Calculated properties

CH₃CHNHCH₃ adsorption on Ni-terminated δ-Ni₂Si(100), axes ordered b < a < c
functional: RPBE//rev-vdW-DF2
remark: the same calculation in rev-vdW-DF2 missed its lab check
formation energy relative to CH₄(g), NH₃(g) and H₂(g): 3.10 eV

CH₃-terminated α-cristobalite SiO₂(101) (4.9 Si-CH₃/nm²), F atom (in F2N; bonded to N; one of 2 alike) of reacted NF3 (split into CH3F2N (with CH3 from the slab, with no bond to the surface) and F (on Si)), θ = 0.61 nm⁻²
functional: PBEsol ΔSCF on r²SCAN+rVV10 geometries
remark: not checked against measurements; other products may be lower
E_B(F 1s) − E_B(F 1s, F bonded to N in NF₃ gas): -2.80 eV

diamond cubic Si (Fd-3m), Mn on Si's site, charge -1, spin 2, about Cs symmetry, nucleus: Mn with 4 Si at 2.43 to 2.47 Å, part of the defect and with the most spin
functional: PBEsol on HSE06 geometries
remark: may be spin-contaminated
∫(ρ↑ − ρ↓) dV over the atom's Voronoi cell: 3.671 electrons

a-Al₂O₃ with an OH site density of 7.2 sites/nm², reaction O-H* + MoCl5 → O-MoCl4* + HCl at a full inhibitor layer of benzenethiol (bound by PhSH + OH* → C6H5S* + H2O; 2.7 per nm²), 1.11 nm² supercell
functional: rev-vdW-DF2//r²SCAN+rVV10
remark: not checked against measurements; one patch of a glass that a learned potential made; the separated products may be too high; the slab has a lower form
energy of the separated products relative to the separated reactants: -0.75 eV

osmium vacancy at the aluminum-terminated (100) face of OsAl in the CsCl structure, most stable termination, unreconstructed
functional: r2SCAN
remark: this method missed its lab check on pure metals' adatoms; uses lower magnetic states in which it wasn't relaxed
migration barrier: 2.72 eV
Arrhenius activation energy for diffusion (formation + migration), stoichiometric material at 300 °C: 3.80 eV

a-InGaZnO (In:Ga:Zn = 3:1:1), In atom (neighbours O at 2.08, 2.13, 2.14 and 2.15 Å; nearest metal Ga at 3.08 Å; 1.92 Å from the defect) at an O vacancy (charge +1; the missing O was bonded to 4 In; nearest metals In at 1.9 Å, In at 2.1 Å, In at 2.3 Å, In at 2.8 Å and Zn at 3.8 Å)
functional: HSE06 on r²SCAN geometries
remark: not checked against measurements; a learned potential made the glass; the structure isn't a minimum in HSE06; this method's Ga and In couplings were 30 to 70% too small in two measured radicals; the isotropic part lacks core polarization; this form is never the stable one in HSE06
a_iso(¹¹⁵In): 953 MHz
smallest-magnitude principal value of the ¹¹⁵In hyperfine tensor: 912 MHz
A_mid(¹¹⁵In) (hyperfine principal value of intermediate magnitude): 914 MHz
¹¹⁵In hyperfine coupling tensor principal component (largest in magnitude): 1034 MHz

gas-phase dissociative ionization e⁻ + SnH2(OMe2) → SnH(OMe2) + H⁺ + 2 e⁻
functional: r²SCAN-D4//ωB97X-D3(BJ)
remark: not checked against measurements
thermochemical onset at 0 K: 16.29 eV

gaseous ReO2H⁺, cation of: hydridodioxorhenium
functional: ωB97M-V//ωB97X-D3(BJ)
spin multiplicity of the ground state: 2

CdI2-type HfS₂, Hf-site Mg (Mg_{Hf}), μ_i = μ_i(pure element) for every species
functional: HSE06
remark: a hybrid suits this metal reservoir poorly; not checked against measurements
energy of defect formation with the Fermi level at the gap centre: 3.48 eV
q minimizing the formation energy E_f(q) at E_F = E_g/2 above the VBM: -2 e
defect formation energy at the valence band maximum (q = 0): 4.29 eV
defect formation energy at the valence band maximum (q = -2): 5.31 eV

N on O's site in amorphous In-Ga oxide (In:Ga = 1:1), at an O site originally bonded to Ga at 1.89 Å, Ga at 1.92 Å, In at 2.16 Å, Ga at 2.20 Å
functional: r2SCAN
remark: a learned potential made the glass; not checked against measurements, and a related check on crystals missed; a single hole may be bound too weakly; one site in one model; includes a lasting rearrangement of the glass
trap depth E_c − E_t (+1/0): 0.69 eV
trap level E_t − E_v (+1/0): 1.06 eV

CH₃ on clean Cu(111), associative (non-dissociative) adsorption at 1.14 nm⁻²
functional: r²SCAN+rVV10
total Bader charge summed over the adsorbate atoms, net of nuclear charge: -0.34 e
adsorbate-induced work-function shift, Δφ: -0.39 eV
absolute Hirshfeld spin moment of the adsorbate: 0.00 μB

gas-phase reaction GaMe3(NMe3) → GaMe3 + NMe3
functional: a collision-limit estimate on CCSD(T)//PBE0-D3(BJ)
remark: not checked against measurements
log10 of the upper-bound first-order rate constant (s⁻¹) in the high-pressure limit at 200 °C: 8.5
log10 of the upper-bound first-order rate constant (s⁻¹) in the high-pressure limit at 300 °C: 10.2
log10 of the upper-bound first-order rate constant (s⁻¹) in the high-pressure limit at 400 °C: 11.3

t-ZrO₂, Zr-site La (La_{Zr})
functional: r2SCAN
remark: this charge state isn't settled
nearest-neighbor La-O distance (charge state +1): 2.31 Å
off-center displacement of La (charge state +1): 0.10 Å

amorphous Ga₂O₃, O atom (of a hydroxyl; neighbours Ga at 1.92 Å (which has 4 O), Ga at 2.06 Å (5 O); H at 0.981 Å; 0.98 Å from the defect) at interstitial H (charge -1; as a hydroxyl; nearest metals Ga at 2.4 Å, Ga at 2.5 Å, Ga at 2.5 Å, Ga at 2.6 Å and Ga at 2.9 Å)
functional: LAK ΔSCF on r²SCAN geometries
remark: a learned potential made the glass; metals trap two of the electrons, and in HSE06 such forms are almost never as stable as charge +1; without the cell's charged background, about 0.2 eV higher per unit of positive charge
O 1s binding energy relative to the average for oxygen in the defect-free film: 1.35 eV

clean NiAl(110) surface, surface Al atom (bonded to 6 Ni and 2 Al, and to F of the adsorbate; 0.2 Å above the adsorbate-free surface's top heavy atom; one of 2 alike) beside intact adsorbed TiF4, θ = 1.08 nm⁻²
functional: RPBE ΔSCF on r²SCAN+rVV10 geometries
remark: its lab check passed, but had no case like this
Al 2p3/2 CLS relative to the substrate component: 0.55 eV

gaseous Ge2H4⁻, doublet, anion of: digermene
functional: ωB97X-D3(BJ)
Ge-H bond distance: 1.584 Å
Ge–Ge distance: 2.429 Å

Rh(111) (clean surface), C atom (bonded to O and 2 C, and to Rh of the surface; C-O 1.40 Å, C-C 1.44 to 1.50 Å, C-surface Rh 2.12 Å) of intact adsorbed acetylacetone (enol), θ = 1.01 nm⁻²
functional: RPBE ΔSCF on r²SCAN+rVV10 geometries
remark: not checked against measurements
core-level C 1s binding-energy shift (relative to C bonded to O and 2 C in gaseous Hacac, 1.31, 1.38 and 1.49 Å from its heavy neighbours, after adding the adsorbate-free surface's work function): -1.99 eV

gas-phase reaction Zr(OtBu)4 + H2S → Zr(OtBu)3(SH) + tBuOH
functional: ωB97M(2)//PBE0-D3(BJ)
remark: not checked against measurements; the saddle lies below the separated products; the barrier from the reactants' complex may be much higher
one-step activation enthalpy at 298 K relative to the separated reactants: 7.7 kJ mol⁻¹

4H-SiC(000-1):H surface, reaction SiH2Cl2(g) + H* → SiH2Cl* + HCl(g) (exchange with a surface group; the two bonds swap partners) at a surface C atom, 0.98 nm² supercell
functional: RPBE//r²SCAN+rVV10
remark: not checked against measurements
forward barrier from the adsorbed state: 3.07 eV
TS energy relative to isolated reactants: 3.21 eV
reverse activation energy relative to the adsorbed products: 2.20 eV
overall barrier for reaction and desorption, taken as the largest uphill energy difference from any earlier to any later state: 3.21 eV

BN (F-43m, #216), vacancy-vacancy pair (V_{N}–V_{B}), lowest formation energy configuration for each q
functional: DD-r²SCAN
remark: not checked against measurements
relaxation volume at charge -1, Fermi level at the top of the valence band: -1.0 Å3
relaxation volume (charge state -1, electron reservoir at the CBM): -1.6 Å3
minimum dE_f/dε over defect orientations for biaxial tensile strain in the (001) plane, q = -1, E_F at the VBM: 2 meV/%
(dE_f/dε_∥)_max over orientations, (001) biaxial strain, tension positive, q = -1, E_F = E_VBM: 56 meV/%
lowest slope of formation energy vs. tensile strain among defect orientations, uniaxial stress along [110], charge -1, Fermi level at the valence band maximum: -9 meV/%
maximum strain derivative of the defect formation energy over orientations, uniaxial tension along [110], charge state -1, Fermi level at the VBM: 65 meV/%

reaction MoCp(CO)2(NO)* → MoCp(CO)(NO)* + CO* on Mo(321) precovered with 1.8 (Cp) per nm², surface cell area 1.67 nm²
functional: harmonic transition-state theory on r²SCAN+rVV10//rev-vdW-DF2
remark: the same calculation in rev-vdW-DF2 missed its lab check on clean surfaces' barriers; may be too fast, as any rise to the separated fragments isn't counted
log10(reaction probability per collision from the gas) at 300 °C, site blocking by the layer ignored: 0.0

CH₃F* → CH₃* + F* on the Si-terminated CoSi₂(111) surface
functional: rev-vdW-DF2
remark: not checked against measurements
ΔE_rxn (species adsorbed separately): -1.90 eV

surface reaction SiH₂Cl_ads → SiH₂_ads + Cl_ads on single-crystal Ru(0001)
functional: RPBE//rev-vdW-DF2
activation energy from the adsorbed reactant: 0.50 eV

cluster of 6 W atoms on freestanding single-layer MoS₂ with one S vacancy per 16 top-layer S sites, lowest-energy structure found, unreacted with the surface
functional: HSE06+D3(BJ)//r²SCAN+rVV10
remark: the same calculation in r2SCAN+rVV10 missed its lab check; each separated part has a vacancy of its own; rests on an intact structure that is metastable against reacting with the surface
energy to split into supported clusters of 4 and 2 atoms: 1.41 eV

amorphous SiBCN with 8% H (modelled as Si28B24N54C8H10), reaction B-C + H2 → B-H + H-C of one molecule with one B-C bond, at one 1.55 Å bond picked as typical, with the attacked B bonded to 2 N and 1 C, and the leaving C to 2 B and 2 Si at angles of 99°, 111° and 118° to the bond
functional: r²SCAN on r²SCAN+rVV10 geometries
remark: the same calculation in r2SCAN+rVV10 missed its lab check on reaction energies; the glass is a bond-switching model; this glass's gap and easiest reactions may be those of defects
Δ_rE relative to the infinitely separated molecule and glass, negative if exoergic: 1.21 eV

aqueous exchange reaction with reactants CH₃COOH + W(O)₂(OH)(OW(O)₂(OH)) and products W(O)₂(OH)(OC(O)(CH₃)) + W(O)₂(OH)₂, 1 M in pure H2O, no dissociation, no explicit solvent waters
functional: r²SCAN-D4/SMD//B3LYP-D4
remark: checked against only a few measurements
Gibbs free energy of reaction at 25 °C: 33.4 kJ mol⁻¹

interstitial H in amorphous In-Zn-O with an In/Zn atomic ratio of 1/2, number of atoms: 156, sample index: 6, Fermi level: CBM, reference: ½H₂
functional: HSE06 (relaxed in HSE06)
remark: a learned potential made the glass; not checked against measurements
formation energy of the most favorable site in the +1 charge state: -1.15 eV
most-stable-site formation energy (charge -1, only hydridic H counted at -1): 0.67 eV

vacuum-separated Hf₀.₅Zr₀.₅O₂ (111) slab containing 8 cation planes and constructed from the non-centrosymmetric orthorhombic structure (space group Pca2_1), polar c axis, alternating Hf/Zr planes, 1 × (F⁻ added to the positive face, O → F on the negative face) per 45 Å² surface cell
functional: r²SCAN+rVV10
remark: not checked against measurements; the k-mesh can miss a band edge
IE (positive polar face): 7.41 eV
ionisation energy I of the surface with negative bound charge: 6.69 eV
EA of the positively polarized surface: 3.34 eV
electron affinity of the negative polar surface: 2.63 eV
theoretical band-gap energy (counting any surface states): 4.1 eV

monoclinic HfO₂ (P2₁/c, #14), Hf-site Ba (Ba_{Hf})
functional: HSE06
ZPL of the conduction-band-to-defect transition (initial charge state -1): 4.18 eV
d_FC (electron capture, initial charge state -1): 1.47 eV
⟨ħω⟩ (e⁻ capture, initial q = -1): 70 meV
Huang–Rhys factor (lower bound) for electron capture in the -1 charge state: 21.1
classical electron capture barrier for charge state -1: 1.25 eV
photoluminescence peak energy for radiative recombination of a conduction-band electron with the defect in charge state -1: 2.71 eV

Al (Fm-3m, #225), Fᵢ diffusion, P_F₂ = 1 bar, hypothetical dilute solution with compound formation suppressed
functional: PBEsol + harmonic transition-state theory on rescaled r²SCAN geometries and vibrations
remark: not checked against measurements; beyond the dilute limit, so only a formal value
log₁₀ of the permeability Φ (atoms m⁻¹ s⁻¹) at 100 °C: 39.8
log₁₀ of the permeability Φ (atoms m⁻¹ s⁻¹) at 400 °C: 30.3
log₁₀ of the permeability Φ (atoms m⁻¹ s⁻¹) at 800 °C: 26.0

unpassivated germanium (100) in the p(2×2) tilted-dimer structure, N atom (in C3H8N; bonded to 2 C, and to Ge of the surface) of the adsorbed product of the step Hf(NEtMe)4 → Hf(NEtMe)3* + NEtMe*, θ = 0.78 nm⁻²
functional: r²SCAN ΔSCF on r²SCAN+rVV10 geometries
remark: not checked against measurements; the product may have lower forms
N 1s BE shift with respect to N attached to 2 C and one Hf in gas-phase tetrakis(ethylmethylamino)hafnium: -0.32 eV
N 1s initial-state shift vs. N bonded to 2 C and Hf in TEMAHf vapor: 1.29 eV
N 1s BE shift due to core-hole screening, relative to N coordinated by 2 C and Hf in gas-phase TEMAH: -1.61 eV

SnRhY (P-62m, #189), relaxed using the r2SCAN functional
functional: PBEsol + Boltzmann transport with a constant relaxation time
remark: the same calculation in r2SCAN missed its lab check on Hall coefficients for a constant mean free path; a component's sign depends on the scattering that is assumed; so anisotropic that a polycrystal's value can lie far from the mean
ordinary low-field Hall coefficient R_H for B ∥ a at 295 K (negative for electrons): 1.06 ×10⁻¹⁰ m³/C
initial slope dρ_H/dB of the ordinary Hall resistivity at 295 K for B ∥ c (negative if electron-like): 13.3 ×10⁻¹⁰ m³/C
orientation-averaged normal Hall coefficient at 295 K (low field, negative for n-type conduction): 5.14 ×10⁻¹⁰ m³/C